Computed values

* HgZnTe2 (P3m1), Sb substituting for Te (next to 4 Hg), 1 in 16: hybrid DFT (HSE06) calculated largest gap near EF 0.447 eV, calculated occupied-unoccupied gap 0.000 eV
* V₁₀Ge₇ (P-31m): DFT (r2SCAN) a 7.358 angstrom, c-axis lattice parameter 5.013 angstrom
* L12 TiPt3 (Pm-3m), Si substituting for Pt, 1 in 24: r2SCAN+SOC (remark: doubtful) electronic density of states near the Fermi level (within about 0.4 eV) 0.864 states/eV per atom
* Zr2Al2Si2C5 (R-3m): SG4 (remark: doubtful: it includes the strain energy of another functional's geometry) E_f -0.3 eV atom⁻¹